orthorhombic NbSi4Ti3 in Pmmm, orthorhombic (-0.75% biaxial strain in the (100) plane) was studied in DFT-PBE, where its longest center-to-vertex distance in the Si coordination polyhedron equals 2.909 Å and its strain along the (100) plane normal equals 0.699 %.
Within DFT-PBEsol, orthorhombic B2CSiZn in Pmn21, orthorhombic (+2.4% uniaxial strain along [100]) is found to have a longest center-to-vertex distance in the Si coordination polyhedron of 2.103 Å and a mean transverse normal strain of -0.244 %.
orthorhombic ordered TaW0.5Mo0.5Si4 in Cmm2, orthorhombic (-2% biaxial strain in the (100) plane) was studied in DFT-PBE, where its longest center-to-vertex distance in the Si coordination polyhedron equals 2.666 Å and its strain along the (100) plane normal equals 0.621 %.
orthorhombic ordered Zr0.5Ti0.5Si2 in Amm2, orthorhombic (+1% biaxial strain in the (001) plane) was studied in DFT-PBEsol, where its longest center-to-vertex distance in the Si coordination polyhedron equals 3.074 Å and its strain along the (001) plane normal equals -0.738 %.
orthorhombic HfSiO4 (hafnium silicate) in Cmmm, orthorhombic was studied in DFT-PBE, where its longest center-to-vertex distance in the Si coordination polyhedron equals 1.893 Å.
orthorhombic Si4TaTi3 in Pmmm, orthorhombic was studied in DFT-PBEsol, where its longest center-to-vertex distance in the Si coordination polyhedron equals 2.892 Å.
HfTaTiVSi8 in Cm (+2% uniaxial strain along [010]) was studied in DFT-PBEsol, where its longest center-to-vertex distance in the Si coordination polyhedron equals 2.871 Å and its mean transverse normal strain equals -0.641 %.
Within DFT-PBE, orthorhombic NiSi (nickel monosilicide) in Pmmn, orthorhombic (+2.4% uniaxial strain along [010]) is found to have a longest center-to-vertex distance in the Si coordination polyhedron of 2.687 Å and a mean transverse normal strain of -1.107 %.
monoclinic ordered Si0.5Sn0.5 in Cm, monoclinic (+2% biaxial strain in the (100) plane) was studied in DFT-PBEsol, where its longest center-to-vertex distance in the Si coordination polyhedron equals 2.739 Å and its strain along the (100) plane normal equals -0.936 %.
Within DFT (r2SCAN), monoclinic C3GeSi3Sn in Cm, monoclinic (+2.25% biaxial strain in the (001) plane) is found to have a longest center-to-vertex distance in the Si coordination polyhedron of 2.003 Å and a strain along the (001) plane normal of -1.259 %.
Within DFT-PBE, orthorhombic ordered Si0.5Ge0.5C7 in Imm2, orthorhombic is found to have a longest center-to-vertex distance in the Si coordination polyhedron of 1.798 Å.
SiGe5N8 in Pm (-3% biaxial strain in the (010) plane) was studied in DFT-PBEsol, where its longest center-to-vertex distance in the Si coordination polyhedron equals 1.772 Å and its strain along the (010) plane normal equals 1.557 %.